First-principles data

| Crystal | Space group | Case | Method | N(E) within ~0.2 eV of EF [states/eV per atom] |
|---|---|---|---|---|
| SrMgLiSi2 | No. 131 | on the lattice of SrMgZnSi2 | HSE06 | 0.184 |